(1 0 0)-oriented TlIn₃F₆ surface (space group P4/mmm, tetragonal) by r²SCAN+rVV10 (remark: perhaps lowered by a distortion) -> surface energy 0.15 J/m2